First-principles data

NiCdGa4Bi4 (space group C222, no. 21), under 4.5 GPa by vdW-DF-cx -> average DOS within approximately ±0.2 eV of the Fermi level 0.469 states/eV per atom
HfZrTi2Si4 (space group Pmmm, no. 47), under 12 GPa by TPSS -> average DOS within approximately ±0.2 eV of the Fermi level 0.484 states/eV per atom
MoPI (space group P-6m2, no. 187), under 1 GPa by rev-vdW-DF2 -> average DOS within approximately ±0.2 eV of the Fermi level 0.787 states/eV per atom
NbMo5 (space group Cmmm, no. 65), (001)-plane biaxial strain: +2%, cell clamped out of plane by DFT (LDA) -> average DOS within approximately ±0.2 eV of the Fermi level 0.559 states/eV per atom
α-WB (space group I4_1/amd, no. 141), -3% (001) biaxial strain by DFT-PBEsol -> average DOS within approximately ±0.2 eV of the Fermi level 0.287 states/eV per atom
NbTa5IrPt (space group Pmm2, no. 25), +2% (100) biaxial strain by LAK -> average DOS within approximately ±0.2 eV of the Fermi level 0.702 states/eV per atom
Zn2PF (space group P-6m2, no. 187) by r2SCAN+D3(BJ) -> average DOS within approximately ±0.2 eV of the Fermi level 0.054 states/eV per atom
TiCo (space group Pm-3m, no. 221) by DFT-PBE (remark: not the ground state) -> average DOS within approximately ±0.2 eV of the Fermi level 0.936 states/eV per atom, Fermi-surface average of vF 3.309 10⁵ m/s, maximum local spin moment 0.875 Bohr magnetons